We ran SCAN+rVV10 on substitutional Mn on the Ni site (Mn_Ni) in barium nickel oxide (Ba₃NiO₄) (space group R-3c, No. 167) (on 1 of 4 sublattice sites) and found that its net magnetic moment of the simulation cell (spin only) is 11 Bohr magnetons and its max. atomic spin moment ms is 4.169 Bohr magnetons.

We ran r2SCAN meta-GGA on substitutional F on the H site (F_H) in cerium iridium aluminum hydride (CeIrAlH₂) (space group P6₃/mmc, No. 194) (on 1 of 12 sublattice sites) (remark: doubtful) and found that its net magnetic moment of the simulation cell (spin only) is 7.376 Bohr magnetons.

When a neutral H interstitial in CsRb2BiF6 (space group R3) (40-atom cell) is calculated with optB86b-vdW (remark: doubtful), the net magnetic moment of the simulation cell (spin only) is 0.004 Bohr magnetons and the max. atomic spin moment ms is 0.001 Bohr magnetons.

When a neutral P-on-Ga antisite (site 2 of 6) in Ga3PAs2 (space group P3m1) (36-atom cell) is calculated with MS1 (remark: doubtful), the net magnetic moment of the simulation cell (spin only) is 0.000 Bohr magnetons and the max. atomic spin moment ms is 0.000 Bohr magnetons.

When substitutional Cl on the O site (Cl_O) (site 1 of 3) in B-divanadium pentoxide (space group C2/c, No. 15) (dopant: Cl, 3.33%) is calculated with DD-PBE0 (remark: doubtful), the net magnetic moment of the simulation cell (spin only) is 0.994 Bohr magnetons.

We ran optB88-vdW on Sb substituting for Se (next to 3 Mg and 3 Pb) in MgPb3Se2Te2 (space group R3m) (1 in 8) (remark: doubtful) and found that its net magnetic moment of the simulation cell (spin only) is 0.310 Bohr magnetons and its max. atomic spin moment ms is 0.045 Bohr magnetons.

We ran BEEF-vdW on substitutional As on the O site (As_O) (next to 6 Sr) in barium strontium oxide (BaSr₃O₄) (space group Pm-3m, No. 221) (on 1 of 16 sublattice sites) and found that its net magnetic moment of the simulation cell (spin only) is 0.999 Bohr magnetons.

We ran r2SCAN meta-GGA on Ga substituting for Mn in CaMn2Bi2 (space group P-3m1) (1 in 12) and found that its net magnetic moment of the simulation cell (spin only) is 5.939 Bohr magnetons and its max. atomic spin moment ms is 4.504 Bohr magnetons.

We ran MS1 on substitutional Lu on the Ba site (Lu_Ba) (8-fold site) in barium nickel oxide (Ba₆Ni₅O₁₅) (space group R32, No. 155) (on 1 of 6 sublattice sites) and found that its net magnetic moment of the simulation cell (spin only) is 5 Bohr magnetons and its max. atomic spin moment ms is 1.904 Bohr magnetons.

When substitutional Cd on the In site (Cd_In) (site 2 of 3) in indium gallium aluminum arsenide (In₃Ga₂Al₃As₈) (space group P222, No. 16) (on 1 of 6 sublattice sites) is calculated with GGA-PBEsol (remark: doubtful), the net magnetic moment of the simulation cell (spin only) is 0.236 Bohr magnetons and the max. atomic spin moment ms is 0.027 Bohr magnetons.

When substitutional As on the S site (As_S) in cesium ytterbium sulfide (CsYbS₂) (space group R-3m, No. 166) (on 1 of 14 sublattice sites) is calculated with GGA-PBEsol (remark: 4f levels left out; 4f moments left out), the net magnetic moment of the simulation cell (spin only) is 0.998 Bohr magnetons and the max. atomic spin moment ms is 0.277 Bohr magnetons.

When substitutional Ta on the Sn site (Ta_Sn) in wurtzite-stannite copper zinc tin sulphide (on 1 of 4 sublattice sites) is calculated with r2SCAN meta-GGA, the net magnetic moment of the simulation cell (spin only) is 0.926 Bohr magnetons and the max. atomic spin moment ms is 0.505 Bohr magnetons.